Computed values

- Co16PtSi15 in Fm-3m: DFT (r2SCAN) volume 11 Å³/atom
- La3GaO6 in Cmc21: hybrid DFT (HSE06) calculated band gap 5.5 eV
- Cs2SnSe3 in C2/m: an optimally tuned hybrid (PBE-based) tuned share of exact exchange at short range 36.6 %, spread of the Wannier function that it's tuned on 2.71 Å²
- Li3Ti2V3O10 in P-1: hybrid DFT (HSE06) volume 10 Å³/atom